Simulation summary

orthorhombic CaSO (space group Imm2) was studied in LAK, where its V/N equals 18.5 Å^3/atom.